DFT results

dissociation of adsorbed HF into adsorbed F and H on Al-terminated Al3Ta(110) precovered with 17.2 F per nm², slab area 1.4 × 10⁻¹⁴ cm² per cell | harmonic transition-state theory on r2SCAN+rVV10//rev-vdW-DF2 (remark: the same calculation in rev-vdW-DF2 missed its lab check on clean surfaces' barriers; the layer has a lower arrangement that the search missed; the surface itself rearranges; counts from the reactant's rearranged layer; the top may be too high, as its layer is in a higher form than the reactant's; may include a further rebuilding of the surface; the layer is metastable) | log10 of the reaction probability per collision from the gas (300 °C, if the layer doesn't block it): -7.8
the reaction Rh(CH2CHCHCH2)(Cp)* → Rh(Cp)* + CH2CHCHCH2* on Rh(111) precovered with 1.9 (Cp) per nm², 1.57 nm² cell | harmonic transition-state theory on RPBE//rev-vdW-DF2 (remark: the barrier may be too high, as the path starts above the reactants' lowest state; DFT didn't follow the whole path; may be too fast, as any rise to the separated fragments isn't counted) | log10 of the reaction probability per collision from the gas (300 °C, if the layer doesn't block it): -31.8
reaction Ru(EtCp)(dmpd)* → Ru(dmpd)* + (EtCp)* on Ru(0001) precovered with 7.5 CO per nm², 1.59 nm² cell, dmpd: 2,4-dimethylpentadienyl | harmonic transition-state theory on RPBE//rev-vdW-DF2 (remark: a lower path may have been missed; any barrier to entering the layer is left out; the saddle is mainly another motion than the bond's breaking; may be too fast, as any rise to the separated fragments isn't counted) | log10 of the reaction probability per collision from the gas (300 °C, if the layer doesn't block it): -29.6
the reaction SiHCl3* → SiHCl2* + Cl* on Si-terminated NiSi2(111) precovered with 7.8 CO per nm², 1.15 nm² cell | harmonic transition-state theory on RPBE//rev-vdW-DF2 (remark: the layer has a lower arrangement that the search missed; the surface itself rearranges; counts from the reactant's rearranged layer; the top may be too high, as its layer is in a higher form than the reactant's; the layer is metastable; the barrier may be too low, as DFT didn't follow the whole path) | log10 of the reaction probability per collision from the gas (300 °C, if the layer doesn't block it): -13.6
the reaction Ir(acac)(CO)2* → Ir(CH3C(O)CC(CH3)O)(CO)2* + H* on Ir(211) precovered with 7.7 CO per nm², 1.82 nm² cell, acac: acetylacetonate | harmonic transition-state theory on RPBE//rev-vdW-DF2 (remark: the barrier may be far too high, as the path may not begin at the reactant's lowest pose; may be too fast, as any rise to the separated fragments isn't counted) | log10 of the reaction probability per collision from the gas (300 °C, if the layer doesn't block it): -28.5
reaction Co(tmeda)Cl2* → CoCl2* + tmeda* on Si-terminated CoSi2(111) precovered with 8.1 H per nm², 1.49 nm² cell, tmeda: tetramethylethylenediamine | harmonic transition-state theory on r2SCAN+rVV10//rev-vdW-DF2 (remark: the same calculation in rev-vdW-DF2 missed its lab check on clean surfaces' barriers; the layer has a lower arrangement that the search missed; may be too fast, as any rise to the separated fragments isn't counted) | log10 of the reaction probability per collision from the gas (300 °C, if the layer doesn't block it): 0.0
elementary step Mo((CH3)3CN)2(N(CH3)2)2(ads) → Mo((CH3)3CN)(N(CH3)2)2(ads) + (CH3)3CN(ads) on CO-precovered Mo(110) (4.6 CO nm⁻²), slab area 1.75 × 10⁻¹⁴ cm² per cell | harmonic transition-state theory on RPBE//rev-vdW-DF2 (remark: any barrier to entering the layer is left out; may be too fast, as any rise to the separated fragments isn't counted) | log10 of the reaction probability per collision from the gas (300 °C, if the layer doesn't block it): -16.5
the reaction SiHCl3* → SiCl3* + H* on Ru/Si-terminated CsCl-type RuSi(110) precovered with 14.4 Si per nm², 0.97 nm² cell | harmonic transition-state theory on RPBE//rev-vdW-DF2 | log10 of the reaction probability per collision from the gas (300 °C): -14.6